the reaction Al(CH3CH(CH2)CH3)(MeCp)* → Al(MeCp)* + CH3CH(CH2)CH3* on Al-terminated D023-ZrAl3(110)
functional: rev-vdW-DF2
remark: the saddle has no imaginary mode on a rigid slab
Al-C bond length in the transition state (breaking bond): 2.37 angstrom
net Bader charge of the adsorbate at the transition state: -0.80 e
zero-point energy contribution to the forward activation barrier: -0.01 eV

monoclinic hafnium dioxide, Si-W pair (Si_Hf–W_Hf), net spin 1 μB at charge -1 and 2 μB at charge -2, in a metastable form at charge -1
functional: hybrid DFT (HSE06)
remark: may be a broken-symmetry spin state; such values missed their lab check
lattice relaxation energy in charge state -1, starting from the relaxed structure of charge state -2: 1.34 eV
Huang–Rhys factor S for relaxation in charge state -1 from the geometry of charge state -2: 36
effective phonon energy at charge -1, -1/-2 configuration coordinate: 32 meV
lattice relaxation energy in charge state -2, starting from the relaxed structure of charge state -1: 1.12 eV
Huang–Rhys factor S for relaxation in charge state -2 from the geometry of charge state -1: 36
effective phonon energy at charge -2, -1/-2 configuration coordinate: 26 meV

Σ7 (21-30)[0001] symmetric tilt grain boundary in hcp Ru, pulled along its normal at 0 K with the lateral lattice held, 54-site bicrystal 4.3 Å across at its narrowest with boundaries 12 Å apart, 450 eV cutoff, strain counted from the clean bicrystal's length, tension positive
functional: RPBE
normal stress under 0% tensile strain: 0.1 GPa
normal stress under 3% tensile strain: 11.3 GPa
normal stress under 6% tensile strain: 19.2 GPa
normal stress under 9% tensile strain: 24.7 GPa
normal stress under 12% tensile strain: 26.8 GPa
normal stress under 12.75% tensile strain: 26.8 GPa

amorphous indium gallium oxide with an atomic In:Ga ratio of 1:5, O atom (bonded to 1 In and 2 Ga; 2.83 Å from the defect) at interstitial H (charge +1; as a hydroxyl; nearest metals Ga at 2.2 Å, Ga at 2.5 Å, In at 2.6 Å, Ga at 2.8 Å and Ga at 3.0 Å)
functional: DFT (r2SCAN)
remark: not checked against measurements; a learned potential made the glass; without the cell's charged background, about 0.2 eV higher per unit of positive charge; with the core hole its sign may differ
O 1s binding energy shift in the initial-state approximation, relative to the O mean in the pristine film: 0.37 eV
initial-state oxygen 1s core-electron binding energy minus that of the same atom without the defect: -0.05 eV

gallium vacancy near the heterointerface of pseudomorphic Al0.25Ga0.75N grown on GaN(0001), 3.5 Å into the Al0.25Ga0.75N from interface 2, the N face, (000-1), of GaN against Al0.25Ga0.75N, at a site bonded to 4 N, Fermi level at the VBM of GaN, against α-Ga
functional: HISS
remark: one site in one model; a hybrid's energy for a metal is a doubtful reference; not checked against measurements
defect formation energy in charge state 0: 8.12 eV
defect formation energy in charge state -1: 9.73 eV
defect formation energy in charge state -2: 11.85 eV
defect formation energy in charge state -3: 14.44 eV

3.12 cat.% Y + 3.12 cat.% Gd co-doped tetragonal ZrO2 (P42/nmc) with compensating O vacancies on 1.56% of O sites, stress-free, one quasi-random Zr30YGdO63 cell
functional: r2SCAN+rVV10
remark: this method missed its lab check
energy referenced to the polar Pca21 structure: -2.0 meV per formula unit

the gas-phase ligand exchange SiH(CH3)3 + SiCl(CH3)3 → SiHCl(CH3)2 + Si(CH3)4
functional: ωB97X-D3(BJ)
Δ_rS(298 K, 1 bar): -3.3 J/(mol K)
ZPE correction to ΔH_rxn: 0.0 kJ/mol

cubic lanthanum(III) oxide (#206), Pd-on-La substitution, on the 8a site with 6 O neighbours at a mean 2.45 Å
functional: DD-RSH-CAM
shortest Pd–O separation, defect charge +3: 1.96 angstrom
Pd displacement from the ideal lattice site, charge state +3: 0.32 angstrom
shortest Pd–O separation, defect charge +1: 2.08 angstrom
Pd displacement from the ideal lattice site, charge state +1: 0.00 angstrom
shortest Pd–O separation, defect charge -1: 2.42 angstrom
Pd displacement from the ideal lattice site, charge state -1: 0.00 angstrom